optB88-vdW predicts that the (11-20) surface of GaAl2As3 (P3m1) (8.0 Å film) has an electron affinity of 4.16 eV.